Computed values

Calculations on Pb on the Mo site in B2 MoW (6.25% Pb) with PBEsol yield a density of electronic states g(E) within roughly 0.4 eV on either side of the Fermi level of 0.514 states/eV per atom.
With r2SCAN+D3(BJ), we obtain for AgSnF6 [No. 2] a density of electronic states g(E) within roughly 0.4 eV on either side of the Fermi level of 0.403 states/eV per atom.
With MS-B86bl, we obtain for Mg on the Bi site (5-fold site) in UBi2 (uranium dibismuthide) [No. 129] (25% Mg) (remark: not the ground state) a density of electronic states g(E) within roughly 0.4 eV on either side of the Fermi level of 1.715 states/eV per atom, a spin polarization near the Fermi level of 76.08 %, a cell spin magnetic moment of 5.99 μ_B and a largest atomic spin magnetic moment of 2.723 μ_B.
With r2SCAN+SOC, we obtain for Zr5InPb3 [No. 193] a density of electronic states g(E) within roughly 0.4 eV on either side of the Fermi level of 0.648 states/eV per atom.
Calculations on the neutral Al vacancy in Y3FeAl3Sn2 [No. 189] (27-atom cell) with HSE06 yield a density of electronic states g(E) within roughly 0.4 eV on either side of the Fermi level of 0.255 states/eV per atom.
With r2SCAN+D3(BJ), we obtain for Nb substituting for Ta (site 2 of 2) in 6R-TaS2 [R3m] (12.5% Nb) (remark: doubtful: the cells may differ in a second way, such as a distortion that only some of them made, so their differences needn't come from the stated change) a density of electronic states g(E) within roughly 0.4 eV on either side of the Fermi level of 0.481 states/eV per atom.
With HSE06, we obtain for Fe on the Mo site in MoNi5 [No. 216] (1 in 4) a density of electronic states g(E) within roughly 0.4 eV on either side of the Fermi level of 0.386 states/eV per atom, a spin polarization near the Fermi level of 2.94 %, a cell spin magnetic moment of 12.96 μ_B and a largest atomic spin magnetic moment of 3.715 μ_B.
Calculations on Ga substituting for As in Y4SbAsSe2 [P2/m] (1 in 4) with r2SCAN yield a density of electronic states g(E) within roughly 0.4 eV on either side of the Fermi level of 0.309 states/eV per atom.
Calculations on F on the N site (site 3 of 8) in Cr2WMoN4 [No. 156] (4.17% F) with r2SCAN yield a density of electronic states g(E) within roughly 0.4 eV on either side of the Fermi level of 0.571 states/eV per atom.
With r2SCAN, we obtain for the neutral Al vacancy in MnCo2Al [No. 123] (32-atom cell) a density of electronic states g(E) within roughly 0.4 eV on either side of the Fermi level of 0.559 states/eV per atom, a spin polarization near the Fermi level of 2.60 %, a cell spin magnetic moment of 43.5 μ_B and a largest atomic spin magnetic moment of 3.216 μ_B.
With r2SCAN, we obtain for Mg3ZnGa4 [P-1] a density of electronic states g(E) within roughly 0.4 eV on either side of the Fermi level of 0.322 states/eV per atom.
With HSE06, we obtain for Sn on the Ge site in ScGe (scandium monogermanide) [No. 15] (1 in 14) a density of electronic states g(E) within roughly 0.4 eV on either side of the Fermi level of 0.394 states/eV per atom.
Calculations on a neutral Hf vacancy (next to 5 Bi, 3 Hf and 1 Ti) in Hf3TiBi4 [Pmmn] (32-atom cell) with optB88-vdW yield a density of electronic states g(E) within roughly 0.4 eV on either side of the Fermi level of 0.807 states/eV per atom.
With PBEsol, we obtain for Pd2AgSn4 [No. 166] a density of electronic states g(E) within roughly 0.4 eV on either side of the Fermi level of 0.379 states/eV per atom.
With HSE12s, we obtain for a neutral Si vacancy (6-fold site) in MgScPt4Si2 [Amm2] (24-atom cell) a density of electronic states g(E) within roughly 0.4 eV on either side of the Fermi level of 0.312 states/eV per atom.
Calculations on Ba3Sr5Mg [No. 44] with AM05 yield a density of electronic states g(E) within roughly 0.4 eV on either side of the Fermi level of 1.081 states/eV per atom.
Calculations on Ta2WMoS8 [No. 156] with r2SCAN+rVV10 yield a density of electronic states g(E) within roughly 0.4 eV on either side of the Fermi level of 0.317 states/eV per atom.
With PBEsol, we obtain for SrPdSn [No. 189] a density of electronic states g(E) within roughly 0.4 eV on either side of the Fermi level of 0.487 states/eV per atom.
Calculations on O on the N site (next to 3 Sc and 3 Zr) in Sc3Zr5N8 [No. 166] (1 in 16) with PBEsol yield a density of electronic states g(E) within roughly 0.4 eV on either side of the Fermi level of 0.282 states/eV per atom.
Calculations on YRh4CuGa2 [No. 123] with PBEsol yield a density of electronic states g(E) within roughly 0.4 eV on either side of the Fermi level of 0.516 states/eV per atom.
Calculations on RhCoCu2Al6 [No. 156] with HSEsol yield a density of electronic states g(E) within roughly 0.4 eV on either side of the Fermi level of 0.249 states/eV per atom.
With HSE12, we obtain for P on the N site in LaRh2Si2N [No. 139] (1 in 5) a density of electronic states g(E) within roughly 0.4 eV on either side of the Fermi level of 0.245 states/eV per atom.
With r2SCAN, we obtain for a neutral W-on-V antisite (5-fold site) in W2V2S5Te3 [Pm] (24-atom cell) a density of electronic states g(E) within roughly 0.4 eV on either side of the Fermi level of 0.426 states/eV per atom.
With HSE06, we obtain for a neutral Ca interstitial in Ca2Pt4Ga3Al [P-4m2] (30-atom cell) a density of electronic states g(E) within roughly 0.4 eV on either side of the Fermi level of 0.316 states/eV per atom.
With r2SCAN, we obtain for W substituting for Mo in Ta2Mo [P4/nmm] (1 in 8) a density of electronic states g(E) within roughly 0.4 eV on either side of the Fermi level of 0.883 states/eV per atom.
Calculations on HfFeIr2Co2Ga2 [No. 115] with r2SCAN yield a density of electronic states g(E) within roughly 0.4 eV on either side of the Fermi level of 0.433 states/eV per atom, a spin polarization near the Fermi level of 10.92 % and a largest atomic spin magnetic moment of 3.032 μ_B.
With vdW-DF3-opt1, we obtain for Au on the Mg site (13-fold site) in Mg3RhAg2 [No. 123] (1 in 12) a density of electronic states g(E) within roughly 0.4 eV on either side of the Fermi level of 0.328 states/eV per atom.
Calculations on In3AlN2P2 [Cm] with r2SCAN yield a density of electronic states g(E) within roughly 0.4 eV on either side of the Fermi level of 0.062 states/eV per atom.
Calculations on the neutral Nb vacancy (site 3 of 3) in Nb10Si6C [No. 162] (34-atom cell) with HSE06 yield a density of electronic states g(E) within roughly 0.4 eV on either side of the Fermi level of 0.356 states/eV per atom.
With PBEsol, we obtain for a neutral Al-on-Ag antisite defect in TiAgCuAl [No. 99] (32-atom cell) a density of electronic states g(E) within roughly 0.4 eV on either side of the Fermi level of 0.648 states/eV per atom.
Calculations on Nb3CN2 [R32] with HSE12 yield a density of electronic states g(E) within roughly 0.4 eV on either side of the Fermi level of 0.272 states/eV per atom.
Calculations on Ba2ZnAl [No. 160] with r2SCAN+D3(BJ)-ATM yield a density of electronic states g(E) within roughly 0.4 eV on either side of the Fermi level of 0.970 states/eV per atom.